Simulation summary

In the lab, CaO (cubic, Fm-3m) shows a formation enthalpy of -634.9 kJ/mol (298 K).
Task: estimate the r²SCAN result for calcium oxide (no spin).
Answer: ΔH_f -3.23 eV atom⁻¹

Q: What does r²SCAN give for OsNiLa2O6 (P2_1/c, #14)?
A: The ΔH_f is -2.46 eV atom⁻¹.

Q: What does r²SCAN+rVV10 give for Cu3InO6 (Cmmm)?
A: The ΔH_f is -0.95 eV atom⁻¹.

Task: estimate the r²SCAN+rVV10 result for In3AsSe3 (Cm, #8).
Answer: ΔH_f -0.56 eV atom⁻¹